DFT results

one Cl-for-Si substitution 4.4 Å deep in tetragonal WSi2(112) with Si termination
functional: r2SCAN+rVV10 on rescaled rev-vdW-DF2 geometries
remark: the same calculation in rev-vdW-DF2 missed its lab check on pure metals
substitution energy of Cl for Si (Cl referenced to gas-phase HCl minus ½ H2, Si to solid Si): 4.28 eV

one oxygen atom incorporated on the titanium sublattice of TiSi at 0.4 Å below the Si/Ti-terminated (210) face, axes b < c < a, O relaxes off the site
functional: RPBE on rescaled rev-vdW-DF2 geometries
remark: the same calculation in rev-vdW-DF2 missed its lab check on pure metals; metastable, as the impurity lies over 1 eV lower away from the site
substitution energy of O for Ti (O referenced to gas-phase H2O minus H2, Ti to solid Ti): 2.05 eV
segregation energy relative to the equivalent site 5.1 Å below the surface (negative if this site is favored): -1.62 eV

Mg substituting for one Si atom at a depth of 4.4 Å in Si-terminated C54 TiSi2(111), c > b > a cell setting
functional: BEEF-vdW on rescaled rev-vdW-DF2 geometries
remark: the same calculation in rev-vdW-DF2 missed its lab check on pure metals; the clean surface is partly reconstructed
reaction energy ΔE for host + Mg(s) → Mg-substituted host + Si(s): 1.42 eV

Ti in place of one Mo atom 2.1 Å below the Mo(110) surface
functional: rev-vdW-DF2
remark: this method missed its lab check on pure metals
reaction energy ΔE for host + Ti(s) → Ti-substituted host + Mo(s): -0.92 eV
segregation energy relative to the equivalent site 4.4 Å below the surface (negative if this site is favored): -0.01 eV

P in place of one Ni atom 1.7 Å below the ferromagnetic Ni(100) surface
functional: rev-vdW-DF2
remark: this method missed its lab check on pure metals
E_f(P_Ni) vs. PH3(g) − 3/2 H2(g) and FM solid Ni: -1.28 eV
segregation energy relative to the equivalent site 5.2 Å below the surface (negative if this site is favored): 0.03 eV

one Pt atom replacing one Al atom 5.3 Å under the Al-terminated (110) face of Al3Ta
functional: BEEF-vdW on rescaled rev-vdW-DF2 geometries
remark: the same calculation in rev-vdW-DF2 missed its lab check on pure metals
reaction energy ΔE for host + Pt(s) → Pt-substituted host + Al(s): -0.66 eV

C_Ni defect 3.8 Å beneath the Si-terminated (111) surface of NiSi2, C shifts off the site during geometry optimization
functional: BEEF-vdW on rescaled rev-vdW-DF2 geometries
remark: the same calculation in rev-vdW-DF2 missed its lab check on pure metals; a whole plane shifted sideways, so it may depend on the slab's size
substitution energy E_sub with μ_C = E(CH4) − 2 E(H2) in the gas phase and μ_Ni from FM bulk Ni: 5.02 eV

Br in place of one Rh atom 4.3 Å below the Al/Rh-terminated RhAl(110) surface
functional: r2SCAN+rVV10 on rescaled rev-vdW-DF2 geometries
remark: the same calculation in rev-vdW-DF2 missed its lab check on pure metals
substitution energy of Br for Rh (Br referenced to gas-phase HBr minus ½ H2, Rh to solid Rh): 6.66 eV

Hf substituting for one Al atom at a depth of 4.1 Å in Al/Co-terminated CoAl(110)
functional: BEEF-vdW on rescaled rev-vdW-DF2 geometries
remark: the same calculation in rev-vdW-DF2 missed its lab check on pure metals
reaction energy ΔE for host + Hf(s) → Hf-substituted host + Al(s): 0.62 eV

substitutional F at the Ru site 4.2 Å below the Ru/Si-terminated (110) surface of CsCl-type RuSi, F moves off-site on relaxation
functional: r2SCAN+rVV10 on rescaled rev-vdW-DF2 geometries
remark: the same calculation in rev-vdW-DF2 missed its lab check on pure metals
substitution energy of F for Ru (F referenced to gas-phase HF minus ½ H2, Ru to solid Ru): 4.40 eV

O_Ni defect 1.4 Å beneath the Al-terminated (100) surface of NiAl, O shifts off the site during geometry optimization
functional: RPBE on rescaled rev-vdW-DF2 geometries
remark: the same calculation in rev-vdW-DF2 missed its lab check on pure metals; the clean slab may be magnetic
substitution energy with O referenced to gas-phase H2O minus H2 and Ni to ferromagnetic bulk Ni: -0.70 eV

O_Ta defect 1.2 Å beneath the Si-terminated (10-12) surface of TaSi2, O shifts off the site during geometry optimization
functional: RPBE on rescaled rev-vdW-DF2 geometries
remark: the same calculation in rev-vdW-DF2 missed its lab check on pure metals; metastable, as the impurity lies lower away from the site
substitution energy of O for Ta (O referenced to gas-phase H2O minus H2, Ta to solid Ta): 1.80 eV
segregation energy relative to the equivalent site 4.2 Å below the surface (negative if this site is favored): -2.52 eV

Br in place of one Nb atom 2.2 Å below the Nb(110) surface
functional: rev-vdW-DF2
remark: this method missed its lab check on pure metals
substitution energy of Br for Nb (Br referenced to gas-phase HBr minus ½ H2, Nb to solid Nb): 1.99 eV
segregation energy relative to the equivalent site 4.6 Å below the surface (negative if this site is favored): 0.57 eV

one indium atom incorporated on the silicon sublattice of CoSi at 3.0 Å below the Co/Si-terminated (100) face
functional: rev-vdW-DF2
remark: this method missed its lab check on pure metals; the clean slab may be magnetic
In-on-Si defect formation energy E_f (chemical potentials: gas-phase InH3 − 3/2 H2 for In, elemental solid for Si): 0.43 eV

Ti substituting for one Ni atom at a depth of 5.0 Å in Ni/Si-terminated NiSi(010), lattice parameters b < a < c
functional: rev-vdW-DF2
remark: this method missed its lab check on pure metals
incorporation energy of Ti in place of Ni with respect to crystalline Ti and ferromagnetic crystalline Ni: 1.34 eV

Ru_Ta in a-Ta36Si14N50, averaged over sites
functional: r2SCAN meta-GGA
remark: not checked against measurements; a learned potential made the glass; only 1 site gave a value
ΔE_sub, reference: bulk Ru, bulk Ta: 0.80 eV

I_Nb defect 1.2 Å beneath the Si-terminated (10-12) surface of NbSi2, I shifts off the site during geometry optimization
functional: r2SCAN+rVV10 on rescaled rev-vdW-DF2 geometries
remark: the same calculation in rev-vdW-DF2 missed its lab check on pure metals; a host atom moved far off its site
substitution energy of I for Nb (I referenced to gas-phase HI minus ½ H2, Nb to solid Nb): 1.34 eV

Pt in place of one Rh atom 2.2 Å below the Rh(111) surface
functional: rev-vdW-DF2
remark: this method missed its lab check on pure metals
reaction energy ΔE for host + Pt(s) → Pt-substituted host + Rh(s): 0.01 eV
segregation energy relative to the equivalent site 4.3 Å below the surface (negative if this site is favored): 0.07 eV

In_Ta in a-Ta4N5, averaged over sites
functional: r2SCAN meta-GGA
remark: not checked against measurements; a learned potential made the glass
ΔE_sub, reference: bulk In, bulk Ta: 3.06 eV

Mo_Pt defect 1.0 Å beneath the Si-terminated (011) surface of PtSi, lattice parameters b < a < c
functional: RPBE on rescaled rev-vdW-DF2 geometries
remark: the same calculation in rev-vdW-DF2 missed its lab check on pure metals
reaction energy ΔE for host + Mo(s) → Mo-substituted host + Pt(s): 1.42 eV
segregation energy relative to the equivalent site 4.0 Å below the surface (negative if this site is favored): 0.53 eV

Ag occupying a single Si vacancy 3.5 Å below the δ-Ni2Si(100) surface with Ni termination, lattice parameters b < a < c
functional: RPBE on rescaled rev-vdW-DF2 geometries
remark: the same calculation in rev-vdW-DF2 missed its lab check on pure metals; the clean slab may be magnetic
reaction energy ΔE for host + Ag(s) → Ag-substituted host + Si(s): 2.72 eV

Au_Pd in a-Pd78Cu6Si16, averaged over sites
functional: RPBE on r2SCAN geometries
remark: not checked against measurements; a learned potential made the glass
ΔE_sub, reference: bulk Au, bulk Pd: 0.31 eV

single silver atom substituted into the iridium lattice 1.8 Å beneath the (100) face
functional: rev-vdW-DF2
remark: this method missed its lab check on pure metals; the real surface reconstructs, unlike this one
reaction energy ΔE for host + Ag(s) → Ag-substituted host + Ir(s): 1.70 eV
segregation energy relative to the equivalent site 3.8 Å below the surface (negative if this site is favored): 0.32 eV

Mo_Ta in a-Ta2N, averaged over sites
functional: r2SCAN meta-GGA
remark: not checked against measurements; a learned potential made the glass
ΔE_sub, reference: bulk Mo, bulk Ta: 0.72 eV